r2SCAN+rVV10 run on 5-layer stack of H-MoTe2 in AbA BcB AbA CaC AbA stacking, stacking order: bottom → top, anions: uppercase (remark: not checked against measurements) finished: conduction band minimum relative to the vacuum above (at 0.60 of the way from Γ to K) = -3.991 eV, share of the conduction band minimum on layer 1 from the bottom = 4 %, share of the conduction band minimum on layer 2 from the bottom = 11 %, share of the conduction band minimum on layer 3 from the bottom = 30 %, share of the conduction band minimum on layer 4 from the bottom = 42 %, share of the conduction band minimum on layer 5 from the bottom = 14 %